First-principles data

Formula, Symmetry, Method, Remark, Bulk elastic modulus [GPa]
H3SeBr, No. 160, PET-MAD-S 1.6+D3(BJ) (machine-learned potential), doubtful: it relaxed to a cell whose proportions differ from the given one's by over 8%, 14
CaIr2In7, No. 139, MACE-MPA-0 (machine-learned potential), -, 57